{"compound": "Sn4SSe6Te", "space_group": "P3m1", "method": "r²SCAN+D3(BJ)", "E_form [eV atom⁻¹]": -0.40}
{"compound": "CuAu", "space_group": "Pm-3m, no. 221", "system": "-2.4% equibiaxial strain in (001)", "method": "AM05", "remark": "doubtful: the k-mesh, or the interpolation on it, may be too coarse", "total energy per atom referenced to zero strain [meV atom⁻¹]": -1.944}
{"compound": "SnCdZn2Co2", "space_group": "Amm2, no. 38", "method": "r²SCAN", "E_form [eV atom⁻¹]": 0.09}
{"compound": "Ga4Ta2Sc", "space_group": "I4/mmm, no. 139", "system": "constrained to the ScV2Ga4 lattice", "method": "WC", "near-Fermi-level density of states (DOS, window half-width ≈ 0.2 eV) [states/eV per atom]": 0.393}
{"compound": "C4H9Cl2F3O3PTeSb", "space_group": "P2_1/c, no. 14", "method": "HSE06+D3(BJ)", "m_e* [mₑ]": 1.28}
{"compound": "Sn3Pt12Cr", "space_group": "P4/mmm, no. 123", "method": "SevenNet-l3i5 (machine-learned potential)", "frequency of the lowest Γ-point optical mode (negative values denote imaginary frequencies) [1/cm]": 28.75}
{"compound": "Mg5Ag", "space_group": "I4/mcm, no. 140", "method": "PET-OMat-S (machine-learned potential)", "E_form [eV atom⁻¹]": -0.01}
{"compound": "Ag2SnS2Te", "space_group": "Cmc21", "method": "AM05", "average volume per atom [Å³/atom]": 26.7}
{"compound": "SnInNi3S2", "space_group": "R-3m, no. 166", "system": "+1.5% equibiaxial strain in (0001)", "method": "PBEsol+DMFT", "long-time d-shell moment in the paramagnet (maximum over sites) [Bohr magnetons]": 0.056, "largest instantaneous d-shell magnetic moment [Bohr magnetons]": 0.984, "mass enhancement factor": 1.227}
{"compound": "GaNb2", "space_group": "I4/mmm, no. 139", "method": "HISS", "average volume per atom [Å³/atom]": 16.9}
{"compound": "MoBa3O6", "space_group": "C2/m, no. 12", "method": "PET-MAD-S 1.6 (machine-learned potential)", "frequency of the lowest Γ-point optical mode (negative values denote imaginary frequencies) [1/cm]": 65.68}
{"compound": "In4SiS4", "space_group": "Cc, no. 9", "method": "r²SCAN", "hole effective mass m_h* harmonically averaged over directions [mₑ]": 0.268}
{"compound": "Ni6PdIr2Fe3", "space_group": "Pmm2, no. 25", "system": "+2.4% equibiaxial strain in (001)", "method": "PBEsol", "average volume per atom [Å³/atom]": 11.9}
{"compound": "VTiGe", "space_group": "I4/mmm, no. 139", "method": "LDA", "near-Fermi-level density of states (DOS, window half-width ≈ 0.2 eV) [states/eV per atom]": 0.580}
{"compound": "LaRuPb", "space_group": "P4/nmm", "method": "optB88-vdW", "near-Fermi-level density of states (DOS, window half-width ≈ 0.2 eV) [states/eV per atom]": 1.029}
{"compound": "Cu6MnTiSc4", "space_group": "P-3m1, no. 164", "method": "BEEF-vdW", "remark": "doubtful", "magnetic moment per atom [μB per atom]": 0.10}
{"compound": "BeO", "space_group": "Fm-3m, no. 225", "method": "N12", "B_0 [GPa]": 256, "measured": "BeO (P63mc): bulk modulus = 224 GPa (polycrystal, 293 K)"}
{"compound": "AlSe2", "space_group": "P-1, no. 2", "system": "constrained to the AlS2 lattice", "method": "HSE12s", "calculated band gap E_g [eV]": 1.44}
{"compound": "ordered ZnTe0.4S0.2Se0.4", "space_group": "P1, no. 1", "system": "ordered, space group P1, 39% unlike pairs", "method": "GW (G₀W₀@r²SCAN)", "calculated band gap E_g [eV]": 2.35}
{"compound": "C8H6N2O2Se4", "space_group": "P-1, no. 2", "system": "+0.8% equibiaxial strain in (100)", "method": "r²SCAN+D3(BJ)", "hole effective mass m_h* harmonically averaged over directions [mₑ]": 0.527, "total energy per atom referenced to zero strain [meV atom⁻¹]": 0.060, "mean in-plane normal stress in the tension-positive convention [GPa]": 0.097}
{"compound": "Ir2Pb5", "space_group": "C2/c", "method": "PET-OMat-S (machine-learned potential)", "remark": "without LO-TO splitting", "highest phonon wavenumber at q = 0 (without LO–TO splitting) [1/cm]": 134}
{"compound": "ordered Ge0.5Si0.5O2", "space_group": "Cmmm, no. 65", "method": "r²SCAN", "average volume per atom [Å³/atom]": 8.5}
{"compound": "BeRbAs", "space_group": "P6_3/mmc, no. 194", "method": "LDA", "hole effective mass m_h* harmonically averaged over directions [mₑ]": 0.289}
{"compound": "Sn2Cd2Se3Te", "space_group": "C2/m", "method": "PET-MAD-S 1.6+D3(BJ) (machine-learned potential)", "average volume per atom [Å³/atom]": 25.8}